Relaxed structures from a DFT study of interstitial C near the interface of SiO2 on 4H-SiC(11-20)

They can include metastable forms and reference structures, such as a clean host or a free molecule. Learned potentials proposed many of the starting structures, and made any amorphous part.

A periodic cell (C81H4O57Si106, charge +2), relaxed in r2SCAN:
248
Lattice="10.6618 0 0 0 10.0772 0 0.455 0.5969 26.1351" pbc="T T T"
C 8.122 2.266 0.499
C 4.434 7.094 0.493
Si 2.79 0.167 0.631
C 2.799 2.077 0.582
Si 4.523 5.205 0.65
Si 0.986 2.638 0.757
Si 6.308 2.777 0.798
C 0.899 4.534 0.761
C 6.303 4.647 0.784
Si 9.877 5.351 0.76
C 10.005 7.229 0.761
C 1.057 9.508 0.781
Si 1.134 7.658 0.922
C 7.013 8.248 1.311
C 7.672 9.47 1.373
Si 10.697 0.183 2.204
Si 3.675 2.685 2.182
Si 9.01 2.76 2.173
C 3.682 4.573 2.208
Si 3.757 7.712 2.204
C 3.742 9.62 2.173
C 0.089 2.062 2.259
C 5.482 2.058 2.293
C 8.996 4.662 2.268
Si 1.896 5.162 2.282
Si 7.214 5.293 2.285
C 7.347 7.215 2.323
C 8.876 9.572 2.32
C 2.007 7.038 2.366
Si 9.147 7.715 2.376
Si 5.444 0.217 2.462
C 2.797 2.069 3.738
C 8.133 2.099 3.744
C 0.997 9.616 3.742
Si 2.788 0.182 3.769
Si 1.007 2.679 3.807
Si 6.368 2.726 3.838
C 1.02 4.558 3.815
C 6.353 4.617 3.806
Si 4.572 5.217 3.783
Si 9.918 5.203 3.836
C 4.627 7.117 3.756
Si 8.116 0.21 3.888
C 9.986 7.087 3.87
Si 1.079 7.721 3.855
Si 6.381 7.756 3.89
C 6.35 9.637 3.898
Si 0.144 0.179 5.346
C 0.136 2.067 5.339
C 5.465 2.091 5.349
Si 3.683 2.704 5.32
Si 9.027 2.704 5.336
C 3.691 4.591 5.316
C 9.023 4.586 5.35
Si 3.71 7.737 5.331
C 3.675 9.63 5.313
Si 5.443 0.201 5.411
Si 1.916 5.21 5.356
Si 7.251 5.22 5.369
C 1.946 7.109 5.368
C 7.276 7.113 5.372
Si 9.051 7.738 5.383
C 9.031 9.63 5.365
Si 2.794 0.182 6.879
Si 8.135 0.187 6.911
C 2.801 2.076 6.851
C 8.131 2.078 6.865
Si 1.025 2.699 6.894
Si 6.356 2.708 6.904
C 1.031 4.586 6.884
C 6.36 4.592 6.886
Si 4.585 5.22 6.877
Si 9.919 5.218 6.898
C 4.598 7.116 6.854
C 9.931 7.113 6.897
Si 1.044 7.737 6.905
Si 6.369 7.741 6.909
C 1.026 9.625 6.874
C 6.356 9.631 6.902
C 5.465 2.078 8.426
C 10.796 2.078 8.427
Si 3.688 2.7 8.41
Si 9.022 2.703 8.425
C 3.698 4.588 8.405
C 9.029 4.59 8.417
Si 1.924 5.219 8.433
Si 7.255 5.222 8.434
C 1.931 7.115 8.422
C 7.263 7.116 8.421
Si 3.703 7.739 8.408
Si 9.037 7.741 8.439
C 3.69 9.627 8.403
C 9.023 9.629 8.426
Si 5.464 10.262 8.445
Si 10.797 10.262 8.432
C 2.795 2.071 9.928
C 4.601 7.111 9.922
C 8.127 2.078 9.953
Si 1.022 2.702 9.986
Si 6.352 2.702 9.98
C 1.038 4.589 9.964
C 6.368 4.589 9.96
Si 4.593 5.217 9.956
Si 9.926 5.221 9.96
C 9.934 7.115 9.955
Si 1.042 7.742 9.966
Si 6.374 7.741 9.96
C 1.021 9.634 9.96
C 6.354 9.63 9.964
Si 2.797 10.256 9.955
Si 8.13 10.261 9.969
C 5.452 2.08 11.513
C 10.782 2.093 11.54
Si 3.676 2.694 11.47
Si 9.012 2.705 11.498
C 3.704 4.575 11.483
C 9.043 4.592 11.484
Si 1.938 5.222 11.509
Si 7.267 5.22 11.5
C 1.938 7.116 11.483
C 7.29 7.117 11.473
Si 3.712 7.726 11.46
Si 9.06 7.748 11.5
C 3.685 9.616 11.484
C 9.016 9.634 11.492
Si 5.449 10.266 11.502
Si 10.79 10.272 11.514
C 2.743 2.048 12.944
C 4.661 7.048 12.921
C 8.092 2.06 13.021
C 6.387 4.583 13.047
Si 4.607 5.172 13.032
Si 9.96 5.245 13.005
C 9.963 7.127 13.036
Si 1.081 7.756 13.039
Si 6.393 7.753 12.986
C 1.006 9.633 13.044
C 6.314 9.643 13.025
Si 2.772 10.246 13.024
Si 8.092 10.241 13.03
Si 1.026 2.738 13.101
Si 6.339 2.702 13.075
C 1.089 4.633 13.076
Si 3.866 7.691 14.42
Si 3.574 2.606 14.472
Si 8.98 2.745 14.469
C 9.046 4.624 14.509
Si 7.298 5.313 14.527
C 2.085 7.216 14.543
C 7.273 7.172 14.524
C 3.732 9.534 14.508
C 8.995 9.571 14.507
C 10.724 2.046 14.626
C 5.363 2.052 14.6
C 3.731 4.511 14.61
Si 1.999 5.338 14.628
Si 9.031 7.715 14.566
Si 5.456 10.236 14.619
Si 10.704 10.228 14.554
H 8.503 9.947 15.412
H 2.868 2.096 15.663
O 4.764 7.267 15.755
O 3.066 9.488 15.831
O 5.47 2.711 15.912
O 6.444 5.021 15.889
O 0.969 5.061 15.855
O 9.709 6.934 15.889
O 0.568 9.465 15.903
O 6.204 9.474 15.872
O 0.326 2.436 16.039
O 8.433 2.357 15.982
Si 4.994 4.305 16.004
Si 10.024 5.323 15.951
Si 6.3 7.826 15.986
Si 1.796 8.41 15.967
Si 9.659 2.816 16.969
O 9.601 4.434 17.256
O 1.707 7.559 17.326
O 4.354 4.642 17.44
O 6.953 7.483 17.436
O 9.602 2.061 18.364
Si 1.804 7.756 18.913
Si 7.197 8.134 18.901
Si 4.573 4.228 18.968
O 8.672 8.823 18.975
O 5.913 9.107 19.145
O 4.07 2.728 19.213
O 3.398 7.948 19.183
O 6.143 4.274 19.343
O 0.734 8.926 19.292
O 3.648 10.361 19.603
O 1.436 6.448 19.808
Si 4.444 8.999 19.809
Si 9.293 2.063 19.937
O 3.757 5.198 19.947
Si 9.937 9.178 19.943
O 7.17 7.082 20.127
Si 3.298 1.713 20.166
O 1.719 2.027 20.177
O 7.746 2.379 20.276
O 9.73 0.613 20.458
Si 6.877 3.681 20.65
O 10.146 3.16 20.762
Si 2.463 5.658 20.782
Si 0.991 2.957 21.273
O 7.748 4.856 21.317
O 9.934 8.332 21.325
O 1.7 4.396 21.435
O 4.633 8.634 21.38
Si 7.194 6.348 21.554
O 3.71 1.786 21.737
O 5.793 3.317 21.789
O 3.033 6.578 21.997
O 5.706 6.387 22.222
Si 4.41 7.354 22.333
Si 4.967 2.23 22.607
O 8.204 6.993 22.643
Si 9.137 8.294 22.702
O 5.934 0.946 22.832
O 1.038 2.231 22.75
O 8.159 9.607 22.88
Si 7.123 10.481 23.708
O 9.959 3.591 23.938
O 4.301 7.927 23.852
O 4.513 2.791 24.049
O 10.18 8.202 23.952
Si 0.843 3.051 24.117
O 2.191 3.966 24.322
O 7.524 4.493 24.361
O 7.857 1.775 24.479
Si 8.617 3.357 24.775
Si 3.612 3.62 25.093
O 7.273 7.265 25.101
O 6.555 9.754 25.061
Si 3.761 8.348 25.291
O 9.296 10.151 25.298
Si 7.705 5.74 25.422
Si 10.371 8.947 25.366
O 4.306 5.048 25.48
O 1.012 9.953 25.533
O 3.794 9.993 25.46
O 0.706 2.454 25.628
O 9.323 5.636 25.633
O 2.306 7.728 25.657
H 5.991 2.852 25.797
H 1.882 5.513 26.02
Si 6.476 8.386 25.984
Si 8.409 1.127 26.105

A periodic cell (C81H4O57Si106), relaxed in r2SCAN:
248
Lattice="10.6618 0 0 0 10.0772 0 0.455 0.5969 26.1351" pbc="T T T"
Si 6.306 7.302 0.485
C 2.778 2.033 0.59
Si 2.778 0.119 0.657
Si 4.546 5.079 0.729
C 4.495 6.967 0.656
C 10.024 7.135 0.74
Si 8.178 0.286 0.774
Si 0.952 2.602 0.766
Si 6.385 2.601 0.845
C 0.922 4.489 0.806
C 6.326 4.473 0.789
Si 9.892 5.256 0.802
C 1.044 9.475 0.786
C 8.086 2.036 0.901
Si 1.137 7.623 0.899
C 6.267 9.899 0.891
C 7.224 7.059 2.145
Si 3.641 2.65 2.23
Si 9.017 7.717 2.23
C 3.64 9.585 2.25
Si 0.097 0.132 2.275
C 0.109 2.014 2.305
Si 8.995 2.673 2.303
C 3.653 4.519 2.265
C 9.014 4.579 2.321
Si 1.885 5.133 2.31
Si 7.238 5.154 2.296
Si 3.705 7.668 2.266
C 8.984 9.595 2.281
Si 5.343 0.252 2.415
C 5.393 2.081 2.374
C 1.96 7.007 2.382
Si 6.352 7.7 3.746
Si 2.755 0.135 3.805
Si 8.113 0.176 3.819
C 2.761 2.026 3.79
Si 0.991 2.649 3.834
C 0.998 4.534 3.847
C 6.337 4.565 3.834
Si 4.559 5.169 3.804
Si 9.889 5.187 3.844
C 4.588 7.069 3.792
C 9.886 7.083 3.802
Si 1.008 7.687 3.845
C 0.995 9.574 3.813
C 6.334 9.594 3.811
C 8.113 2.064 3.874
Si 6.335 2.682 3.864
Si 3.665 2.658 5.335
C 3.672 4.549 5.344
C 7.234 7.088 5.309
Si 3.68 7.699 5.334
Si 9.008 7.711 5.341
C 3.668 9.588 5.337
Si 0.109 0.144 5.357
Si 5.445 0.146 5.366
C 0.109 2.035 5.374
C 5.442 2.04 5.382
Si 8.998 2.671 5.389
C 9.005 4.56 5.378
Si 1.896 5.176 5.367
Si 7.232 5.194 5.359
C 1.902 7.072 5.37
C 8.995 9.597 5.352
C 2.779 2.04 6.876
C 8.109 2.045 6.919
Si 1.004 2.664 6.903
Si 6.336 2.669 6.911
C 1.011 4.553 6.904
C 6.342 4.559 6.894
Si 4.566 5.184 6.882
Si 9.898 5.191 6.9
C 4.571 7.079 6.865
C 9.899 7.085 6.882
Si 1.014 7.705 6.897
Si 6.346 7.706 6.862
C 1.005 9.592 6.891
C 6.338 9.593 6.888
Si 2.78 10.223 6.88
Si 8.114 10.229 6.893
C 5.444 2.045 8.442
C 10.776 2.045 8.445
Si 3.668 2.666 8.414
Si 9.001 2.671 8.443
C 3.679 4.555 8.421
C 9.011 4.56 8.432
Si 1.905 5.187 8.435
Si 7.236 5.19 8.427
C 1.908 7.083 8.426
C 7.239 7.084 8.401
Si 3.684 7.705 8.404
Si 9.014 7.71 8.419
C 3.672 9.593 8.414
C 9.003 9.597 8.425
Si 5.447 10.227 8.425
Si 10.778 10.229 8.43
C 2.776 2.04 9.941
C 4.582 7.08 9.927
Si 6.357 7.71 9.94
C 8.108 2.047 9.975
Si 1.004 2.672 9.983
Si 6.334 2.671 9.98
C 1.02 4.559 9.976
C 6.351 4.559 9.966
Si 4.575 5.186 9.956
Si 9.908 5.192 9.959
C 9.913 7.086 9.953
Si 1.023 7.712 9.961
C 1.003 9.602 9.967
C 6.336 9.599 9.957
Si 2.78 10.225 9.953
Si 8.113 10.23 9.96
C 5.434 2.051 11.519
C 10.763 2.064 11.54
Si 3.66 2.665 11.469
Si 8.994 2.676 11.503
C 3.688 4.547 11.492
C 9.026 4.564 11.493
Si 1.922 5.195 11.509
Si 7.249 5.192 11.496
C 1.922 7.088 11.487
C 7.272 7.089 11.467
Si 3.696 7.697 11.456
Si 9.043 7.72 11.491
C 3.669 9.587 11.487
C 8.998 9.606 11.492
Si 5.433 10.236 11.491
Si 10.773 10.242 11.507
C 2.728 2.021 12.947
C 4.643 7.022 12.926
C 8.073 2.033 13.031
Si 4.59 5.146 13.034
Si 9.943 5.218 13.006
C 9.947 7.1 13.036
Si 1.066 7.729 13.037
Si 6.376 7.726 12.977
C 0.991 9.604 13.039
C 6.298 9.616 13.019
Si 2.756 10.22 13.019
Si 8.075 10.214 13.024
Si 1.012 2.711 13.081
Si 6.322 2.676 13.072
C 1.073 4.608 13.081
C 6.371 4.558 13.052
Si 3.851 7.671 14.422
Si 3.558 2.583 14.472
Si 8.97 2.718 14.468
C 9.029 4.599 14.515
Si 7.279 5.289 14.53
C 7.255 7.149 14.521
C 3.714 9.512 14.505
C 8.981 9.546 14.503
Si 10.691 10.205 14.538
C 5.346 2.031 14.596
C 10.718 2.025 14.589
C 3.716 4.487 14.617
Si 1.985 5.316 14.63
C 2.07 7.197 14.553
Si 9.014 7.691 14.56
Si 5.438 10.216 14.606
H 8.495 9.924 15.41
H 2.866 2.07 15.669
O 4.752 7.255 15.758
O 3.055 9.469 15.832
O 5.467 2.687 15.909
O 6.425 5.003 15.894
O 0.956 5.06 15.861
O 9.687 6.913 15.891
O 0.556 9.458 15.893
O 6.191 9.463 15.859
O 8.469 2.316 15.994
O 0.364 2.442 15.976
Si 4.978 4.277 16.017
Si 10.009 5.304 15.952
Si 6.288 7.816 15.982
Si 1.78 8.398 15.978
Si 9.722 2.786 16.945
O 9.609 4.399 17.252
O 4.326 4.614 17.442
O 6.948 7.501 17.431
O 1.673 7.584 17.358
O 9.811 1.992 18.308
Si 1.755 7.844 18.945
Si 7.184 8.185 18.887
O 8.648 8.899 18.935
Si 4.558 4.316 19.005
O 5.881 9.132 19.123
O 3.351 8.022 19.206
O 4.197 2.783 19.305
O 0.694 9.042 19.263
O 6.099 4.544 19.393
O 3.665 10.424 19.587
Si 9.317 2.167 19.837
O 7.778 2.656 19.812
Si 4.426 9.048 19.83
O 3.62 5.262 19.884
O 1.363 6.573 19.878
Si 9.893 9.272 19.932
O 7.189 7.156 20.115
Si 3.385 1.764 20.227
O 1.819 2.126 20.21
O 9.614 0.703 20.443
O 10.222 3.248 20.62
Si 6.92 3.796 20.585
Si 2.41 5.752 20.816
Si 1.01 3.028 21.274
O 7.776 4.963 21.32
O 9.927 8.398 21.294
O 4.627 8.692 21.399
O 1.67 4.488 21.481
Si 7.183 6.448 21.557
O 5.802 3.318 21.66
O 3.813 1.721 21.79
O 3.031 6.661 22.008
O 5.674 6.404 22.151
O 8.269 2.53 22.302
Si 4.423 7.409 22.37
Si 5.07 2.259 22.624
O 8.105 7.208 22.641
O 1.032 2.273 22.732
Si 9.136 8.44 22.693
O 8.341 9.843 22.82
O 6.118 1.061 22.949
Si 7.712 1.187 23.128
Si 8.6 3.357 23.713
O 10.113 3.906 23.748
O 4.398 7.908 23.904
O 4.577 2.866 24.027
O 10.139 8.307 23.958
Si 0.862 3.16 24.087
O 7.592 4.561 24.153
O 2.257 3.981 24.3
O 8.188 1.947 24.504
Si 3.638 3.593 25.117
O 7.423 7.123 25.333
Si 3.934 8.299 25.387
Si 10.245 8.921 25.448
O 4.304 5.02 25.533
Si 7.8 5.532 25.453
O 3.916 9.945 25.544
O 0.653 2.545 25.575
O 0.858 9.974 25.586
O 9.395 5.458 25.689
O 2.427 7.741 25.688
O 8.991 9.913 25.688
H 6.067 2.675 25.84
H 1.894 5.478 26.061
C 6.669 9.646 26.115

A periodic cell (C81H4O57Si106, charge -1, net moment 1 μB), relaxed in r2SCAN:
248
Lattice="10.6618 0 0 0 10.0772 0 0.455 0.5969 26.1351" pbc="T T T"
C 2.745 2.015 0.563
Si 2.752 0.094 0.656
Si 0.92 2.583 0.725
C 6.327 4.474 0.732
Si 4.549 5.112 0.72
C 4.53 7.001 0.669
Si 6.319 7.573 0.66
C 6.318 9.47 0.707
C 0.907 4.471 0.803
Si 9.885 5.258 0.796
C 10.022 7.133 0.761
C 1.041 9.445 0.795
Si 8.058 0.103 0.859
C 8.061 1.897 0.929
Si 1.138 7.595 0.91
Si 6.506 2.649 0.951
Si 5.421 0.059 2.232
C 5.387 1.959 2.236
Si 3.632 2.603 2.178
C 7.239 7.028 2.23
C 3.637 9.55 2.234
Si 0.091 0.092 2.27
C 0.113 1.977 2.285
Si 9.011 2.628 2.272
C 3.666 4.484 2.252
C 9.008 4.537 2.307
Si 1.887 5.095 2.301
Si 7.237 5.14 2.291
Si 3.694 7.643 2.265
Si 9.033 7.673 2.271
C 9.003 9.533 2.326
C 1.959 6.966 2.394
Si 2.775 0.098 3.783
Si 8.112 0.116 3.824
C 2.775 1.991 3.766
Si 0.999 2.606 3.813
Si 6.34 2.605 3.81
C 1.003 4.489 3.841
C 6.331 4.497 3.809
Si 4.557 5.127 3.794
Si 9.893 5.137 3.837
C 4.59 7.029 3.796
C 9.902 7.028 3.825
Si 6.359 7.658 3.785
C 1.007 9.538 3.809
C 6.332 9.546 3.789
C 8.121 2.01 3.85
Si 1.017 7.648 3.851
C 5.442 1.992 5.341
Si 3.666 2.618 5.314
C 3.675 4.508 5.34
Si 7.229 5.138 5.347
C 7.237 7.034 5.334
Si 3.683 7.658 5.332
C 3.67 9.547 5.328
Si 0.116 10.177 5.348
Si 5.446 10.173 5.329
C 0.115 1.992 5.359
Si 9.001 2.623 5.371
C 9.005 4.511 5.371
Si 1.898 5.136 5.36
C 1.907 7.031 5.377
Si 9.011 7.662 5.35
C 8.999 9.55 5.36
C 2.784 2.001 6.863
C 8.111 2.002 6.906
Si 1.006 2.624 6.89
Si 6.337 2.625 6.884
C 1.012 4.513 6.9
C 6.341 4.514 6.885
Si 4.566 5.144 6.877
Si 9.899 5.149 6.894
C 4.572 7.039 6.869
C 9.903 7.043 6.89
Si 1.017 7.665 6.898
Si 6.347 7.665 6.869
C 1.008 9.553 6.887
C 6.337 9.554 6.874
Si 2.784 10.183 6.869
Si 8.115 10.186 6.889
C 5.446 2.008 8.424
C 10.778 2.01 8.436
Si 3.67 2.63 8.404
Si 9.002 2.634 8.433
C 3.681 4.519 8.419
C 9.012 4.522 8.428
Si 1.906 5.151 8.432
Si 7.236 5.152 8.42
C 1.91 7.046 8.43
C 7.24 7.047 8.408
Si 3.685 7.668 8.405
Si 9.016 7.673 8.422
C 3.673 9.557 8.409
C 9.004 9.56 8.424
Si 5.449 10.189 8.412
Si 10.78 10.192 8.424
C 2.779 2.009 9.936
C 4.583 7.048 9.931
Si 6.358 7.677 9.944
C 6.336 9.567 9.95
Si 2.782 10.192 9.948
C 8.109 2.015 9.967
Si 1.005 2.639 9.977
Si 6.335 2.637 9.969
C 1.022 4.527 9.974
C 6.352 4.526 9.961
Si 4.576 5.154 9.958
Si 9.909 5.159 9.957
C 9.914 7.053 9.955
Si 1.024 7.679 9.963
C 1.005 9.57 9.962
Si 8.114 10.197 9.957
C 5.436 2.023 11.511
C 10.766 2.036 11.533
Si 3.662 2.637 11.469
Si 8.995 2.647 11.498
C 3.691 4.519 11.498
C 9.028 4.535 11.49
Si 1.925 5.166 11.512
Si 7.25 5.163 11.495
C 1.923 7.059 11.491
C 7.272 7.06 11.472
Si 3.697 7.668 11.462
Si 9.044 7.69 11.494
C 3.67 9.559 11.485
C 8.999 9.577 11.489
Si 5.434 10.208 11.485
Si 10.774 10.213 11.503
C 2.734 2.001 12.949
C 4.641 6.998 12.934
C 8.073 2.008 13.024
C 6.373 4.535 13.049
Si 9.947 5.192 13.007
C 9.949 7.075 13.036
Si 1.069 7.704 13.045
Si 6.376 7.701 12.985
C 0.993 9.58 13.032
C 6.296 9.592 13.011
Si 2.756 10.198 13.019
Si 8.074 10.189 13.021
Si 1.015 2.688 13.078
Si 6.323 2.654 13.069
C 1.079 4.585 13.083
Si 4.591 5.12 13.052
Si 3.851 7.652 14.433
Si 3.562 2.569 14.483
Si 8.971 2.697 14.465
C 9.032 4.577 14.508
Si 7.284 5.267 14.53
C 7.255 7.13 14.53
C 3.712 9.493 14.504
C 8.981 9.522 14.497
Si 10.688 10.189 14.527
C 5.348 2.015 14.594
C 10.717 2.006 14.577
C 3.724 4.468 14.648
Si 1.992 5.296 14.644
C 2.07 7.179 14.566
Si 9.014 7.666 14.564
Si 5.436 10.2 14.598
H 8.5 9.903 15.405
H 2.869 2.038 15.67
O 4.758 7.245 15.765
O 3.058 9.454 15.832
O 6.196 9.457 15.842
O 5.477 2.655 15.909
O 0.955 5.039 15.865
O 6.445 4.972 15.89
O 9.688 6.886 15.888
O 0.558 9.455 15.88
O 8.471 2.284 15.981
O 0.361 2.421 15.959
Si 10.006 5.274 15.958
Si 6.291 7.812 16.001
Si 1.775 8.391 15.993
Si 5.002 4.248 16.073
Si 9.719 2.746 16.951
O 9.603 4.363 17.242
O 1.627 7.612 17.38
O 4.434 4.602 17.515
O 6.942 7.553 17.458
O 9.832 1.941 18.297
Si 7.11 8.334 18.89
O 8.581 9.038 18.937
Si 1.693 7.87 18.978
O 5.769 9.252 19.015
Si 4.696 4.342 19.112
O 3.284 8.093 19.218
O 0.6 9.026 19.324
O 4.271 2.807 19.351
O 6.201 4.585 19.53
O 7.791 2.741 19.703
O 3.584 10.485 19.665
Si 9.3 2.22 19.82
Si 4.37 9.12 19.829
O 3.647 5.29 19.892
O 1.348 6.561 19.864
Si 9.807 9.35 19.989
O 1.849 2.213 20.213
O 7.047 7.439 20.198
Si 3.41 1.851 20.286
O 9.615 0.788 20.499
O 10.256 3.326 20.514
Si 7.124 3.826 20.799
Si 2.422 5.773 20.804
O 7.858 5.254 21.206
Si 0.994 3.092 21.25
O 9.745 8.501 21.362
O 4.616 8.739 21.387
O 1.679 4.533 21.505
Si 7.113 6.598 21.562
O 5.739 3.531 21.704
O 3.819 1.84 21.852
O 8.118 3.082 22.035
O 2.981 6.735 21.989
O 5.607 6.432 22.146
Si 4.383 7.454 22.351
Si 5.112 2.401 22.636
O 0.956 2.327 22.705
O 7.943 7.334 22.743
Si 9.012 8.527 22.797
O 6.137 1.204 22.932
O 8.228 9.885 23.126
Si 8.536 3.585 23.474
O 10.094 4.064 23.676
Si 7.373 0.906 23.943
O 4.373 7.928 23.901
Si 0.776 3.234 24.043
O 10.118 8.285 23.976
O 4.638 2.935 24.107
O 7.573 4.794 24.101
O 8.29 2.204 24.305
O 2.223 3.991 24.286
Si 3.595 3.631 25.104
Si 7.784 5.719 25.417
Si 3.93 8.285 25.392
Si 10.258 8.925 25.445
H 5.581 1.299 25.523
O 0.581 2.594 25.536
O 7.452 7.347 25.505
O 3.84 9.923 25.528
C 6.455 0.653 25.555
O 4.242 5.061 25.56
O 0.911 9.928 25.576
O 9.364 5.521 25.695
O 2.441 7.685 25.722
O 9.073 9.993 25.669
H 1.878 5.464 26.06

A periodic cell (C81H4O57Si106, charge -2), relaxed in r2SCAN:
248
Lattice="10.6618 0 0 0 10.0772 0 0.455 0.5969 26.1351" pbc="T T T"
Si 6.201 7.528 0.372
C 2.751 2.057 0.598
Si 2.77 0.144 0.653
Si 4.537 5.116 0.708
C 4.452 7.003 0.651
C 10.008 7.19 0.741
C 6.369 9.823 0.725
Si 8.13 0.403 0.764
Si 0.928 2.621 0.773
Si 6.403 2.633 0.81
C 0.891 4.515 0.805
C 6.303 4.509 0.778
Si 9.861 5.307 0.778
C 1.05 9.498 0.788
C 8.13 2.158 0.859
Si 1.125 7.647 0.898
C 7.188 7.128 2.097
Si 3.663 2.641 2.2
Si 3.687 7.683 2.245
Si 8.979 7.771 2.205
C 3.648 9.591 2.227
Si 5.428 0.13 2.269
Si 0.076 0.165 2.254
C 0.101 2.047 2.319
C 5.412 2.018 2.313
Si 8.994 2.738 2.272
C 3.65 4.523 2.253
C 8.996 4.643 2.314
Si 1.877 5.143 2.297
Si 7.211 5.219 2.25
C 8.966 9.648 2.27
C 1.945 7.016 2.383
Si 6.354 7.724 3.711
Si 2.773 0.152 3.771
Si 8.11 0.2 3.801
C 2.77 2.043 3.78
Si 0.995 2.668 3.823
Si 6.332 2.675 3.806
C 0.99 4.554 3.844
C 6.329 4.574 3.806
Si 4.555 5.183 3.779
Si 9.88 5.226 3.823
C 4.583 7.085 3.778
C 9.874 7.121 3.792
Si 0.998 7.711 3.828
C 1 9.597 3.795
C 6.341 9.607 3.804
C 8.115 2.089 3.859
Si 0.114 0.16 5.335
Si 5.45 0.16 5.326
Si 3.67 2.671 5.313
C 3.67 4.564 5.336
Si 1.894 5.194 5.349
Si 7.226 5.203 5.327
C 7.231 7.098 5.295
Si 3.681 7.713 5.31
Si 9.002 7.732 5.323
C 3.671 9.602 5.323
C 8.999 9.618 5.346
C 0.112 2.052 5.371
C 5.445 2.056 5.36
Si 8.998 2.689 5.365
C 9.003 4.579 5.367
C 1.899 7.09 5.362
Si 6.348 7.719 6.838
Si 2.787 0.158 6.859
Si 8.117 0.167 6.875
C 2.784 2.054 6.869
C 8.113 2.061 6.911
Si 1.007 2.678 6.888
Si 6.338 2.68 6.883
C 1.012 4.568 6.899
C 6.343 4.571 6.882
Si 4.567 5.196 6.864
Si 9.897 5.206 6.882
C 4.571 7.091 6.855
C 9.9 7.101 6.875
Si 1.016 7.719 6.881
C 1.01 9.607 6.881
C 6.34 9.607 6.874
C 5.451 2.056 8.43
C 10.782 2.058 8.441
Si 3.674 2.676 8.401
Si 9.005 2.683 8.429
C 3.684 4.566 8.417
C 9.015 4.572 8.425
Si 1.909 5.198 8.422
Si 7.239 5.201 8.408
C 1.912 7.095 8.419
C 7.242 7.096 8.391
Si 3.689 7.715 8.389
Si 9.018 7.722 8.404
C 3.678 9.604 8.406
C 9.008 9.61 8.417
Si 5.454 10.237 8.405
Si 10.784 10.24 8.415
C 2.785 2.05 9.938
Si 4.582 5.194 9.95
Si 9.913 5.201 9.948
C 4.588 7.089 9.921
C 9.919 7.096 9.945
Si 6.363 7.719 9.927
C 6.343 9.608 9.948
Si 2.788 10.233 9.941
Si 8.12 10.239 9.949
C 8.116 2.057 9.97
Si 1.011 2.681 9.974
Si 6.34 2.679 9.965
C 1.028 4.569 9.972
C 6.358 4.568 9.958
Si 1.03 7.72 9.95
C 1.01 9.612 9.959
C 5.445 2.058 11.512
C 10.774 2.071 11.536
Si 3.67 2.672 11.466
Si 9.003 2.682 11.498
C 3.699 4.554 11.497
C 9.036 4.571 11.488
Si 1.932 5.201 11.504
Si 7.257 5.198 11.487
C 1.93 7.094 11.482
C 7.28 7.095 11.46
Si 3.705 7.703 11.451
Si 9.051 7.726 11.483
C 3.678 9.594 11.483
C 9.007 9.613 11.486
Si 5.443 10.242 11.48
Si 10.783 10.248 11.498
C 4.652 7.026 12.925
C 2.744 2.03 12.951
C 8.085 2.038 13.03
C 6.383 4.562 13.045
Si 4.601 5.148 13.049
Si 9.955 5.221 13.002
C 9.957 7.104 13.03
Si 1.078 7.733 13.034
Si 6.386 7.728 12.973
C 1.002 9.609 13.031
C 6.307 9.619 13.01
Si 2.767 10.226 13.016
Si 8.085 10.218 13.018
Si 1.024 2.716 13.077
Si 6.334 2.68 13.066
C 1.089 4.613 13.08
Si 3.862 7.674 14.423
Si 3.576 2.591 14.482
Si 8.985 2.72 14.474
C 9.043 4.6 14.508
Si 7.293 5.289 14.523
C 7.265 7.151 14.517
C 3.722 9.515 14.503
C 8.992 9.547 14.496
Si 10.702 10.209 14.53
C 5.363 2.032 14.591
C 10.732 2.029 14.583
Si 2.003 5.318 14.637
C 2.081 7.199 14.55
Si 9.024 7.69 14.557
Si 5.449 10.216 14.598
C 3.739 4.49 14.656
H 8.508 9.926 15.404
H 2.89 2.059 15.673
O 4.767 7.259 15.756
O 3.066 9.466 15.832
O 6.205 9.464 15.847
O 5.502 2.666 15.906
O 6.457 4.992 15.886
O 0.965 5.062 15.858
O 9.697 6.908 15.882
O 0.569 9.461 15.882
O 8.495 2.308 15.997
O 0.383 2.444 15.965
Si 10.017 5.296 15.954
Si 6.304 7.817 15.991
Si 1.787 8.395 15.984
Si 5.022 4.255 16.083
Si 9.747 2.767 16.965
O 9.624 4.387 17.245
O 1.655 7.572 17.348
O 6.972 7.505 17.43
O 4.481 4.557 17.546
O 9.885 1.961 18.308
Si 7.163 8.189 18.91
Si 1.745 7.767 18.954
O 8.63 8.895 18.969
Si 4.696 4.237 19.142
O 5.843 9.127 19.065
O 3.335 7.987 19.179
O 0.657 8.917 19.321
O 4.092 2.767 19.365
O 3.643 10.391 19.547
O 6.2 4.331 19.592
Si 9.353 2.122 19.849
O 7.82 2.552 19.765
O 1.403 6.448 19.828
Si 4.404 9.022 19.806
O 3.748 5.285 19.919
Si 9.87 9.229 19.996
O 7.106 7.198 20.151
Si 3.36 1.692 20.28
O 1.78 1.984 20.277
O 9.702 0.675 20.465
O 10.258 3.227 20.608
Si 2.474 5.683 20.801
Si 7.102 3.57 20.889
Si 1.018 2.966 21.303
O 7.784 5.013 21.306
O 1.766 4.393 21.446
O 9.823 8.396 21.372
O 4.606 8.66 21.368
Si 7.131 6.422 21.57
O 5.715 3.187 21.732
O 3.787 1.562 21.83
O 2.987 6.656 21.998
O 8.081 2.822 22.129
O 5.624 6.387 22.177
Si 4.383 7.398 22.366
Si 5.012 2.138 22.713
O 8.057 7.137 22.686
O 1.015 2.264 22.778
Si 9.033 8.402 22.781
O 8.137 9.715 23.015
O 5.907 0.896 23.216
Si 8.41 3.295 23.608
O 9.965 3.769 23.801
O 4.337 7.931 23.887
O 4.433 2.865 24.031
O 10.115 8.304 23.989
Si 7.259 10.609 24.045
Si 0.752 3.138 24.129
O 7.518 4.564 24.187
O 2.132 4.018 24.35
O 8.011 1.927 24.421
Si 3.55 3.632 25.117
O 7.367 7.18 25.336
Si 7.764 5.584 25.43
Si 3.905 8.331 25.379
Si 10.275 8.985 25.443
O 4.247 5.05 25.532
O 3.855 9.976 25.516
O 0.632 2.506 25.621
O 0.953 9.956 25.551
O 9.37 5.552 25.654
O 2.407 7.742 25.695
C 6.636 9.774 25.651
O 9.142 10.102 25.666
H 6.069 2.761 25.795
H 1.869 5.499 26.063
